* Cd0.625Sn0.375S [P63mc, hexagonal], substitutionally disordered alloy: r2SCAN+rVV10 (remark: The cell didn't keep the structure that is given, since its atoms moved up to 1.9 Å from their sites and it was strained by 5%, so its values are those of a distorted form) mean Cd–S bond distance in the given structure 2.55 Å, mean Sn–S bond distance in the given structure 2.81 Å
* Rh2O3(III)-type In2O3(0 1 1) surface, half a layer of O termination above In (out of In2O), InO (out of In2O), half a layer of O and In, from the bulk band edges: r²SCAN valence band maximum below the vacuum level 6.66 eV [experiment: In2O3 (Ia-3): ionisation energy 8.15 eV]
* periclase (MgO), Ti_Mg-Li_Mg: HSE06 (remark: shallow levels aren't counted) highest stable q 1 e, lowest stable charge state q_min -1 e
* ScRh3B(1 1 1) surface [Pm-3m, cubic], half a layer of B termination above ScRh3: r²SCAN azimuthally averaged tensile surface stress 1.6 N/m
* BaZn2O3 [Immm], Cl on O's site, site 2c at 0.5 0.5 0: r2SCAN with HSE06 band edges E_CBM - E(0/+) 0.01 eV
* YScN2(0 0 1) surface [P4/mmm, tetragonal], YN termination above ScN, from the bulk band edges: HSE06 electron affinity (EA) 1.98 eV
* C12H16AgClN4O6(0 0 1) surface [P-421c, tetragonal], 2 H termination above 2 H (out of H2O2), 2 C (out of C2N2), 2 H, C2O (out of C4O), half a layer of H, 2 C (out of C4O), 2 N (out of C2N2), 2 O (out of H2O2) and AgCl, from the bulk band edges: r2SCAN+rVV10 valence band maximum below the vacuum level 4.54 eV
* ordered MgTe0.25Se0.5S0.25 [P-4m2, tetragonal], V_S defect, defect formation energy minimized over growth conditions: r2SCAN+rVV10 with HSE06 band edges formation energy with the Fermi level at midgap 1.43 eV
* KDyS2 [R-3m, rhombohedral], V_K defect, defect formation energy minimized over growth conditions: r2SCAN+rVV10 with HSE06 band edges energy of formation for net charge +1 with the electron chemical potential at the VBM 1.20 eV, energy of formation for net charge 0 with the electron chemical potential at the VBM 1.43 eV, energy of formation for net charge -1 with the electron chemical potential at the VBM 1.76 eV
* MgBeSe2 [I-42d, tetragonal]: r2SCAN with HSE06 band edges p-type pinning level above the valence band edge -0.12 eV, n-type pinning energy below the conduction band minimum 0.40 eV
* Ta2NiS5 [Cmcm, orthorhombic], neutral V_S defect, Wyckoff position 8f (0, 0.35, 0.05), in the S-rich limit: r2SCAN+rVV10 E_form 2.72 eV
* stannite Cu2CdSnS4(1 0 2) surface [I-42m, tetragonal], 2 S termination above Cu2CdSn, from the bulk band edges: r²SCAN electron affinity (EA) 5.11 eV